Computed values

crystal	space group	system	theory	remark	result
MgAl2S4	R-3m	interstitial S	HSE06	further charges may be stable	trap level E_t − E_v (0/−2) 1.88 eV; trap depth E_c − E_t (0/−2) 1.10 eV
Ba4B2ON4	Cmce	C on O's site	r²SCAN with HSE06 band edges	-	no. of unpaired electrons for defect charge -2 0.00
La3SbO3	C2/m	(10-2) surface, ending in 2 O over LaO, from the bulk band edges	r2SCAN	-	conduction band minimum below the vacuum level 2.00 eV
TlSbTe2	R-3m	(0001) surface, ending in half a plane of Tl over Te	r²SCAN+rVV10	-	surface energy 0.33 J m⁻²